Computed values

compound  symmetry  theory  result
MoW14Nb  No. 65  r2SCAN meta-GGA  E_form 0.0 eV atom⁻¹
CuLi2Sb  No. 216  r²SCAN+SOC  spin-orbit split-off energy 0.50 eV; SOC-induced valence-band spin splitting 1 meV; conduction-electron spin splitting 0.00 meV